First-principles data

[rev-vdW-DF2] Br(ads) on bare NiAl(110), atomic adsorption, adsorbate surface density 1.08 × 10¹⁸ m⁻²: min. d(Br–Al), adsorbate Br to surface Al = 2.54 Å
[r²SCAN+rVV10] HfBr4 adsorbed on amorphous Al2O3 with 7.2 OH per nm², coverage 0.90 per nm², intact (remark: one small patch, and a learned potential made the glass; the surface is metastable, as it has a lower form; a bond of the surface opens): min. d(Br–Al), adsorbate Br to surface Al = 2.55 Å, min. d(Hf–O), adsorbate Hf to surface O = 2.19 Å, shortest O-H···Br hydrogen bond length, from surface H to acceptor Br = 2.50 Å, maximum adsorption-induced Br–Hf bond length change = 0.271 Å